{"formula": "the gas-phase dissociative electron attachment e⁻ + BCl2(NC4H8) → BCl(NC4H8) + Cl⁻", "case": "ligand: pyrrolidino", "xc": "PBE0-D3(BJ)//ωB97X-D3(BJ)", "remark": "not checked against measurements", "0 K thermochemical threshold energy [eV]": 1.61}
{"formula": "gas-phase ion-pair formation e⁻ + AlCl2(hmds) → AlCl2⁻ + hmds⁺ (rearranged) + e⁻", "case": "hmds: bis(trimethylsilyl)amido", "xc": "ωB97M-V//ωB97X-D3(BJ)", "remark": "not checked against measurements", "0 K thermochemical threshold energy [eV]": 8.08}
{"formula": "gas-phase dissociative electron attachment e⁻ + Mg(EtCp)(OH) → Mg(EtCp)⁻ + OH", "xc": "CCSD(T)//ωB97X-D3(BJ)", "remark": "not checked against measurements", "0 K thermochemical threshold energy [eV]": 3.64}
{"formula": "gas-phase dissociative electron attachment e⁻ + Ni(CO)2(CNMe) → Ni(CO)2 + CNMe⁻ (as loosely held pieces)", "case": "CNMe: methyl isocyanide", "xc": "CCSD(T)//ωB97X-D3(BJ)", "remark": "not checked against measurements; some of this molecule's thresholds have a large triples correction", "0 K thermochemical threshold energy [eV]": 1.83}
{"formula": "the gas-phase dissociative ionization e⁻ + MgCpCl → MgCp⁺ + Cl + 2 e⁻", "xc": "PBE0-D3(BJ)//ωB97X-D3(BJ)", "remark": "not checked against measurements", "0 K thermochemical threshold energy [eV]": 11.40}
{"formula": "gas-phase ion-pair formation e⁻ + PdCpH → PdH⁺ + Cp⁻ + e⁻", "xc": "ωB97M-V//ωB97X-D3(BJ)", "remark": "not checked against measurements", "0 K thermochemical threshold energy [eV]": 8.67}
{"formula": "the gas-phase dissociative electron attachment e⁻ + SnF(hmds) → Sn(hmds)⁻ + F", "case": "hmds: bis(trimethylsilyl)amido", "xc": "PBE0-D3(BJ)//ωB97X-D3(BJ)", "remark": "not checked against measurements", "0 K thermochemical threshold energy [eV]": 3.98}
{"formula": "the gas-phase ion-pair formation e⁻ + La(NH2)(OiPr)2 → La(NH2)(OiPr)⁺ + OiPr⁻ + e⁻", "xc": "ωB97M-V//ωB97X-D3(BJ)", "remark": "not checked against measurements", "0 K thermochemical threshold energy [eV]": 7.76}
{"formula": "gas-phase dissociative ionization e⁻ + AsCl2(NEt2) → AsCl2⁺ + NEt2 + 2 e⁻", "xc": "CCSD(T)//ωB97X-D3(BJ)", "remark": "not checked against measurements", "0 K thermochemical threshold energy [eV]": 11.24}
{"formula": "the gas-phase ion-pair formation e⁻ + Se(NEt2)(OH) → Se(OH)⁻ + NEt2⁺ (rearranged) + e⁻", "xc": "B2GP-PLYP-D3(BJ)//ωB97X-D3(BJ)", "remark": "not checked against measurements", "0 K thermochemical threshold energy [eV]": 5.60}
{"formula": "the gas-phase dissociative electron attachment e⁻ + Mn(OH)(hfac) → Mn(OH)⁻ + hfac", "case": "hfac: hexafluoroacetylacetonato", "xc": "ωB97M-V//ωB97X-D3(BJ)", "remark": "not checked against measurements", "0 K thermochemical threshold energy [eV]": 3.62}
{"formula": "gas-phase ion-pair formation e⁻ + GaCl(NMe2) → GaCl⁻ + NMe2⁺ (rearranged) + e⁻", "xc": "B2GP-PLYP-D3(BJ)//ωB97X-D3(BJ)", "remark": "not checked against measurements", "0 K thermochemical threshold energy [eV]": 6.48}
{"formula": "gas-phase dissociative ionization e⁻ + Te(SMe)2 → Te(SMe) + SMe⁺ (rearranged) + 2 e⁻", "xc": "PBE0-D3(BJ)//ωB97X-D3(BJ)", "remark": "not checked against measurements", "0 K thermochemical threshold energy [eV]": 10.13}
{"formula": "gas-phase dissociative electron attachment e⁻ + MgCp(NHtBu) → MgCp⁻ + NHtBu", "xc": "PBE0-D3(BJ)//ωB97X-D3(BJ)", "remark": "not checked against measurements", "0 K thermochemical threshold energy [eV]": 2.21}
{"formula": "gas-phase dissociative electron attachment e⁻ + SbCl2(OtBu) → SbCl(OtBu) + Cl⁻", "xc": "B2GP-PLYP-D3(BJ)//ωB97X-D3(BJ)", "remark": "not checked against measurements", "0 K thermochemical threshold energy [eV]": -0.04}
{"formula": "gas-phase dissociative ionization e⁻ + Ta(NtBu)Cl → TaCl + NtBu⁺ (rearranged) + 2 e⁻", "xc": "CCSD(T)//ωB97X-D3(BJ)", "remark": "not checked against measurements; includes a large, rough spin-orbit shift; a ground state's spin is unsure", "0 K thermochemical threshold energy [eV]": 12.20}